[r2SCANh] Al₂O₃ (alumina) (space group R-3): computed bandgap = 7.8 eV; vs experiment: Al2O3 (α (sapphire), R-3c): band gap 8.8 eV